O5Ta2 (#59), +1% (100) biaxial strain by DFT (PBEsol) => longest O–neighbour distance in the first coordination sphere 2.216 Å, out-of-plane strain normal to (100) -0.729 %
YIn2N3 (P-3m1) by DFT (PBEsol) => mean atomic volume 13 A^3/atom
MgCdZn6O8 (Cm), +1% biaxial strain in the (001) plane, other dimensions held by DFT (PBEsol) => average nearest-neighbour interatomic distance 1.989 Å, min. Cd–1NN distance 2.153 Å, longest Cd–neighbour distance in the first coordination sphere 2.181 Å
Mo2Nb2Se3Te5 (#156) by rev-vdW-DF2 (remark: doubtful) => D(E) averaged from about 0.4 eV below to about 0.4 eV above E_F 0.483 states/eV per atom